Calculated properties

ordered Sc2Cd0.5Zn0.5Cu [R-3m] was studied in DFT-r2SCAN, where its crystallographic density Dx equals 5.412 g/cm3, its avg. NN distance rNN equals 2.828 angstrom, its unit-cell edge length a equals 4.718 angstrom, its unit cell dimension c equals 23.14 angstrom and its average Cd-site bond length (8 nearest neighbors) equals 2.940 angstrom. Within DFT-r2SCAN, ordered HgSe0.5Te0.5 [C2] is found to have a crystallographic density Dx of 7.762 g/cm3, an avg. NN distance rNN of 2.716 angstrom, a unit-cell edge length a of 9.043 angstrom, a cell length b of 25.43 angstrom, a unit cell dimension c of 6.388 angstrom and a lattice parameter β (conventional cell) of 134.9 °. B5N2Sb3 [Cm] was studied in DFT-r2SCAN, where its crystallographic density Dx equals 5.701 g/cm3, its avg. NN distance rNN equals 1.840 angstrom, its unit-cell edge length a equals 10.61 angstrom, its cell length b equals 3.432 angstrom, its unit cell dimension c equals 8.130 angstrom and its lattice parameter β (conventional cell) equals 118.3 °. Within r2SCAN+D3(BJ), tin titanium platinum selenide (SnTiPtSe6) [P-31c] is found to have a crystallographic density Dx of 6.463 g/cm3, an avg. NN distance rNN of 2.549 angstrom, a unit-cell edge length a of 6.395 angstrom and a unit cell dimension c of 12.12 angstrom. Within DFT-r2SCAN, Al2W3O12 [Pbcn] is found to have a crystallographic density Dx of 5.055 g/cm3, an avg. NN distance rNN of 1.781 angstrom, a unit-cell edge length a of 12.61 angstrom, a cell length b of 9.075 angstrom, a unit cell dimension c of 9.158 angstrom and an average Al-site bond length (6 nearest neighbors) of 1.887 angstrom. Experiment gives it a density of 5080 kg/m³. YTeSe2O [P4/nmm] was studied in DFT-r2SCAN, where its crystallographic density Dx equals 5.816 g/cm3, its avg. NN distance rNN equals 2.510 angstrom, its unit-cell edge length a equals 4.029 angstrom, its unit cell dimension c equals 13.73 angstrom and its average Y-site bond length (4 nearest neighbors) equals 2.284 angstrom. Within DFT-r2SCAN, aluminum indium nitride (Al5InN6) [P2/m] is found to have a crystallographic density Dx of 5.127 g/cm3, an avg. NN distance rNN of 2.032 angstrom, a unit-cell edge length a of 5.105 angstrom, a cell length b of 2.934 angstrom, a unit cell dimension c of 7.218 angstrom and a lattice parameter β (conventional cell) of 90.03 °. the Ca-La-Ag-Pb compound CaLaAg2Pb2 [P-3m1] was studied in DFT-r2SCAN, where its crystallographic density Dx equals 8.407 g/cm3, its avg. NN distance rNN equals 3.002 angstrom, its unit-cell edge length a equals 4.883 angstrom, its unit cell dimension c equals 7.739 angstrom and its average Ag-site bond length (3 nearest neighbors) equals 2.841 angstrom. Within rev-vdW-DF2, TiFeSe2F2 [Pm] is found to have a crystallographic density Dx of 4.835 g/cm3, an avg. NN distance rNN of 2.196 angstrom, a unit-cell edge length a of 5.146 angstrom, a cell length b of 3.392 angstrom, a unit cell dimension c of 6.167 angstrom and a lattice parameter β (conventional cell) of 107.1 °. Within DFT-r2SCAN, the Mo-Ni-Co compound Mo2NiCo [P4/mmm] (remark: doubtful) is found to have a crystallographic density Dx of 10.03 g/cm3, an avg. NN distance rNN of 2.626 angstrom, a unit-cell edge length a of 3.713 angstrom, a unit cell dimension c of 3.716 angstrom and an average Ni-site bond length (12 nearest neighbors) of 2.626 angstrom. Within DFT-PBEsol, the Mn-Fe-Hg-Al compound Mn3FeHg2Al2 [Fmmm] is found to have a crystallographic density Dx of 9.739 g/cm3, an avg. NN distance rNN of 2.722 angstrom, a unit-cell edge length a of 7.678 angstrom, a cell length b of 7.719 angstrom, a unit cell dimension c of 7.776 angstrom and an average Hg-site bond length (12 nearest neighbors) of 2.731 angstrom. Y2CrRu2 [Immm] was studied in DFT-r2SCAN, where its crystallographic density Dx equals 7.421 g/cm3, its avg. NN distance rNN equals 2.624 angstrom, its unit-cell edge length a equals 3.730 angstrom, its cell length b equals 5.762 angstrom, its unit cell dimension c equals 8.994 angstrom and its average Cr-site bond length (4 nearest neighbors) equals 2.385 angstrom. HfTiGe2O8 [C2/m] was studied in DFT-r2SCAN, where its crystallographic density Dx equals 6.646 g/cm3, its avg. NN distance rNN equals 1.922 angstrom, its unit-cell edge length a equals 9.153 angstrom, its cell length b equals 5.948 angstrom, its unit cell dimension c equals 4.587 angstrom and its lattice parameter β (conventional cell) equals 90.94 °. Hf3Si2GeN8 [Cm] (at 10 GPa) was studied in DFT-HSE06, where its crystallographic density Dx equals 8.774 g/cm3, its avg. NN distance rNN equals 1.858 angstrom and its average first-shell bond length around the Hf site equals 2.134 angstrom. Hf3SSe3Te2 [P3m1] was studied in r2SCAN+D3(BJ), where its crystallographic density Dx equals 7.410 g/cm3, its avg. NN distance rNN equals 2.681 angstrom, its unit-cell edge length a equals 3.786 angstrom, its unit cell dimension c equals 19.13 angstrom and its average Hf-site bond length (6 nearest neighbors) equals 2.713 angstrom. HfW3Se5Te3 [P3m1] was studied in rVV10, where its crystallographic density Dx equals 8.607 g/cm3, its avg. NN distance rNN equals 2.664 angstrom, its unit-cell edge length a equals 3.571 angstrom, its unit cell dimension c equals 26.33 angstrom and its average Hf-site bond length (6 nearest neighbors) equals 2.763 angstrom.